Calculated properties

Crystal, Symmetry, System, Method, Remark, Quadrupole coupling eQVzz/h of ⁷³Ge [MHz], Net spin on the atom (in its Voronoi cell) [electrons]
C, Fd-3m, "Ge on C's site next to O on C's site, charge -1, spin 1/2, about C1 symmetry, nucleus: Ge with 1 O at 1.71 Å and 4 C at 1.81 to 2.24 Å, part of the defect, 2.57 Å from the atom with the most spin", PBEsol on HSE06 geometries, -, -38.1, 0.006
quartz-type germanium oxide, -, "Mg_Ge center, charge +2, spin 2, about C1 symmetry, nucleus: Ge with 4 O at 1.72 to 1.82 Å, 4.24 Å from the atom with the most spin", r²SCAN on HSE06 geometries, "a lower, rearranged state exists; the ground state is unsure", -34.6, -0.011
wurtzite aluminium nitride, -, "Ge_Al–Ge_Al center, charge -1, spin 1/2, about Cs symmetry, nucleus: Ge with 4 N at 1.88 to 2.01 Å, part of the defect and with the most spin", r²SCAN on HSE06 geometries, this charge is never the stable one, -33.6, 0.284
alpha-Al2O3, R-3c, "Ge on Al's site next to Ge on Al's site, charge +1, spin 1/2, about C3 symmetry, nucleus: Ge with 3 O at 1.89 Å, part of the defect and with the most spin", PBEsol on HSE06 geometries, this charge is never the stable one, -21.7, 0.377